DFT results

Calculations on CrHfVO$_{6}$ (P4$_{2}$nm, #102) with r²SCAN+U yield an electron density of states mass of 1.2 m_e, an effective density of conduction states at 300 K of 3.4e+19 per cm³, a distance to the next conduction band of its spin of 0.01 eV, a distance to the conduction bottom of the other spin of 0.47 eV, a hole mass of 2.9 m_e and a hole density of states mass of 4.4 m_e.
With r²SCAN, we obtain for RbTa(AsO$_{4}$)$_{2}$ (C2/m, #12) a volume of 16.8 Å³ per atom.
With r²SCAN, we obtain for CdP$_{6}$N$_{12}$H$_{4}$ (Cmce, #64) a mean Bader charge (Cd) of 1.34 e, a mean Bader charge (P) of 3.66 e, a mean Bader charge (N) of -2.10 e and a mean Bader charge (H) of 0.46 e.
Calculations on MgCu$_{8}$In$_{3}$ (P3m1, #156) with r²SCAN yield an electrons per atom (filled shells, Cu 3d) of 9.8, a band centre from the Fermi level (filled shells, Cu 3d) of -3.10 eV, an electrons per atom (filled shells, In 5s) of 1.2, a band centre from the Fermi level (filled shells, In 5s) of -6.13 eV, an electrons per atom (filled shells, In 5p) of 2.7 and a band centre from the Fermi level (filled shells, In 5p) of -3.70 eV.